DFT results

1. WSnS2Se2 in P-6m2: BEEF-vdW (remark: doubtful: it relaxed to a cell whose proportions differ from the given one's by over 8%) density of states within about 0.4 eV of the Fermi level 0.358 states/eV per atom
2. Sr2Au3Sn4Ge in C222, Cu substituting for Au (5-fold site), 1 in 9: r²SCAN density of states within about 0.4 eV of the Fermi level 0.329 states/eV per atom
3. beta-MoB2 in R-3m, Ni_Mo center, 1 in 8: HSE density of states within about 0.4 eV of the Fermi level 0.259 states/eV per atom
4. Ge4Si11C in Pm, P_Si center (site 9 of 11), 1 in 22: r²SCAN density of states within about 0.4 eV of the Fermi level 0.112 states/eV per atom
5. TaNb2SiC4 in P3m1, B_C center (next to 3 Nb and 1 Si), 1 in 16: GGA-PBEsol density of states within about 0.4 eV of the Fermi level 0.376 states/eV per atom
6. SrCaPtAl in R3m, Au_Pt center, 7.69% Au: r2SCAN+SOC density of states within about 0.4 eV of the Fermi level 0.732 states/eV per atom
7. L12 TiIr3: GGA-PBEsol density of states within about 0.4 eV of the Fermi level 0.719 states/eV per atom
8. Zr2Si in I4/mcm, Cr_Zr center, 6.25% Cr: TM density of states within about 0.4 eV of the Fermi level 0.605 states/eV per atom, spin polarisation near the Fermi level 6.43 %, net spin moment of the cell 1.162 μB, largest spin moment on one atom 2.576 μB
9. Sc6Ga2O in Fm-3m, neutral Ga_Sc center, 36-atom cell: HSE density of states within about 0.4 eV of the Fermi level 0.755 states/eV per atom
10. Au5Ag5Sn2 in C2/m, Pd_Au center (next to 7 Ag, 3 Au and 2 Sn), 1 in 15: HSE density of states within about 0.4 eV of the Fermi level 0.252 states/eV per atom
11. Cu3Ge in P63/mmc, Li_Cu center, 1 in 18: AM05 density of states within about 0.4 eV of the Fermi level 0.265 states/eV per atom
12. Sc6Al2O in Fm-3m: r2SCAN+rVV10 density of states within about 0.4 eV of the Fermi level 0.945 states/eV per atom